Simulation summary

- SiHCl₃(ads) → SiCl₃(ads) + H(ads) on TaSi₂(10-12) (Si termination, Si precoverage 11.8 nm⁻²), periodic surface cell of 1.53 square nanometres: rev-vdW-DF2 (remark: this method missed its lab check on clean surfaces' barriers) activation barrier relative to the adsorbed reactant 0.70 eV, E_TS relative to the gas-phase reactant 0.21 eV
- H loss from CHCHCCHCH* to give CHCHCCHC* and H* on the Si-terminated (210) facet of HfSi (axis convention b < c < a): RPBE//rev-vdW-DF2 activation barrier relative to the adsorbed reactant 1.05 eV
- surface reaction AlCl₃I* → AlCl₂I* + Cl* over η2-CuAl(001) (Al/Cu termination, b < c < a setting): rev-vdW-DF2 (remark: this method missed its lab check) activation barrier relative to the adsorbed reactant 0.00 eV
- surface reaction CH₂C(CH₂)NCHC(ad) → CH₂C(CH₂)N(ad) + CHC(ad) on Si-terminated NiSi₂(111) after deposition of 15.6 Si atoms/nm², periodic surface cell of 1.15 square nanometres: r²SCAN+rVV10//rev-vdW-DF2 (remark: the same calculation in rev-vdW-DF2 missed its lab check on clean surfaces' barriers; the surface itself rearranges; the barrier may be too high, as the path starts above the reactants' lowest state) activation barrier relative to the adsorbed reactant 1.49 eV
- elementary step N₂H₄* → NH₂NH* + H* on NH-covered Ir(211) with 9.1 preadsorbed NH per nm², periodic surface cell of 1.09 square nanometres: r²SCAN+rVV10//rev-vdW-DF2 (remark: the same calculation in rev-vdW-DF2 missed its lab check on clean surfaces' barriers; the layer rearranges into a higher form than its reference, and a lower one may exist) activation barrier relative to the adsorbed reactant 1.48 eV, reverse reaction barrier with respect to separately adsorbed products 1.17 eV, coverage-induced shift of the transition-state energy from its clean-surface value, both relative to the gas phase 1.62 eV
- reaction Co(Me-amd)2* → Co(CH3NC(CH2)NCH3)(Me-amd)* + H* on Si-terminated CoSi2(111) precovered with 6.1 I per nm², 1.49 nm² cell, Me-amd: N,N'-dimethylacetamidinate: r²SCAN+rVV10//rev-vdW-DF2 (remark: the same calculation in rev-vdW-DF2 missed its lab check on clean surfaces' barriers; an adsorbed state may be short-lived; the surface itself rearranges; the search may have missed a lower arrangement of the layer; may be bound too weakly, as this method favours another spin) activation barrier relative to the adsorbed reactant 2.14 eV
- Si₃H₈* → SiH₃SiHSiH₃* + H* on the Si-terminated Mo₃Si(110) surface with 3.7 N(CH₃)₂/nm² preadsorbed, periodic surface cell of 1.35 square nanometres: r²SCAN+rVV10//rev-vdW-DF2 (remark: the same calculation in rev-vdW-DF2 missed its lab check on clean surfaces' barriers; the layer rearranges into a higher form than its reference, and a lower one may exist; an adsorbate has partly split; the search may have missed a lower arrangement of the layer) activation barrier relative to the adsorbed reactant 0.05 eV, reverse reaction barrier with respect to separately adsorbed products 0.62 eV
- SiF₄* → SiF₃* + F* elementary reaction on Si-terminated IrSi ((011) facet, axes b < a < c) with an Cl precoverage of 5.1 per nm², periodic surface cell of 1.57 square nanometres: optB88-vdW//rev-vdW-DF2 (remark: the same calculation in rev-vdW-DF2 missed its lab check on clean surfaces' barriers; the layer rearranges into a higher form than its reference, and a lower one may exist) activation barrier relative to the adsorbed reactant 1.45 eV, reverse reaction barrier with respect to separately adsorbed products 1.33 eV, E_TS relative to the gas-phase reactant 1.14 eV, coverage-induced shift of the transition-state energy from its clean-surface value, both relative to the gas phase 0.81 eV
- the reaction H2O* → OH* + H* on Mo(321) precovered with 6.3 I per nm², 1.11 nm² cell: r²SCAN+rVV10//rev-vdW-DF2 (remark: the same calculation in rev-vdW-DF2 missed its lab check on clean surfaces' barriers) activation barrier relative to the adsorbed reactant 0.46 eV, reverse reaction barrier with respect to separately adsorbed products 1.78 eV, coverage-induced shift of the transition-state energy from its clean-surface value, both relative to the gas phase 0.28 eV
- the reaction Rh(CH2CHCH2)3* → Rh(CH2CHCH2)2(CH2CHCH)* + H* on Rh(211) precovered with 2.2 CH2CHCH2 per nm², 1.78 nm² cell: optB88-vdW//rev-vdW-DF2 (remark: the same calculation in rev-vdW-DF2 missed its lab check on clean surfaces' barriers) activation barrier relative to the adsorbed reactant 0.29 eV, E_TS relative to the gas-phase reactant -1.74 eV, coverage-induced shift of the transition-state energy from its clean-surface value, both relative to the gas phase 1.88 eV
- elementary step N₂H₄* → NH₂NH* + H* on NH-covered Ru(10-15) with 8.9 preadsorbed NH per nm², periodic surface cell of 1.35 square nanometres: optB88-vdW//rev-vdW-DF2 (remark: the same calculation in rev-vdW-DF2 missed its lab check on clean surfaces' barriers) activation barrier relative to the adsorbed reactant 0.82 eV, reverse reaction barrier with respect to separately adsorbed products 0.81 eV, coverage-induced shift of the transition-state energy from its clean-surface value, both relative to the gas phase 1.07 eV
- reaction Si₂Cl₆* → SiCl₂SiCl₃* + Cl* on Co/Si-terminated CoSi(100) precovered with 6.8 Cl per nm², periodic surface cell of 1.17 square nanometres: r²SCAN+rVV10//rev-vdW-DF2 (remark: the same calculation in rev-vdW-DF2 missed its lab check on clean surfaces' barriers; the slab's lower magnetic state isn't used) activation barrier relative to the adsorbed reactant 2.43 eV, E_TS relative to the gas-phase reactant 1.92 eV
- reaction SiF₃CH₃* → CH₃* + SiF₃* on Mo/Si-terminated tetragonal MoSi₂(110): r²SCAN+rVV10//rev-vdW-DF2 (remark: the same calculation in rev-vdW-DF2 missed its lab check; DFT didn't follow the whole path) activation barrier relative to the adsorbed reactant 0.91 eV, E_TS relative to the gas-phase reactant 0.40 eV
- reaction ScCp3* → Sc(cyclo[CCHCHCHCH])Cp2* + H* on Al/Sc-terminated Al3Sc(111) precovered with 6.9 H per nm², periodic surface cell of 2.03 square nanometres: rev-vdW-DF2 (remark: this method missed its lab check on clean surfaces' barriers; the surface itself rearranges; the search may have missed a lower arrangement of the layer; only an estimate, as no saddle converged) activation barrier relative to the adsorbed reactant 0.61 eV, coverage-induced shift of the transition-state energy from its clean-surface value, both relative to the gas phase 0.08 eV
- bond scission in adsorbed HfNI yielding HfI* + N* on the Hf/N termination of HfN(100): rev-vdW-DF2 (remark: this method missed its lab check) activation barrier relative to the adsorbed reactant 3.52 eV
- the reaction Si(CH3)(N(C(CH3)(NCH3))(CH3))* → SiN(C(CH3)(NCH3))(CH3)* + CH3* on Ni(111): r²SCAN+rVV10//rev-vdW-DF2 (remark: the same calculation in rev-vdW-DF2 missed its lab check) activation barrier relative to the adsorbed reactant 1.28 eV